First-principles data

compound, system, method, remark, ¹⁷O quadrupole coupling constant (C_Q) [MHz]
low-density a-InGaZnO₄ model with ρ = 5.24 g·cm⁻³, "O atom (bonded to 1 Ga and 2 Zn; 3.21 Å from the defect) at an O vacancy (charge 0; the missing O was bonded to 2 Ga and 1 Zn; nearest metals Ga at 1.6 Å, Ga at 1.7 Å, Zn at 2.6 Å, Ga at 3.3 Å and Zn at 3.5 Å)", HSE06 on r2SCAN geometries, such values missed their lab check; a learned potential made the glass, 4.68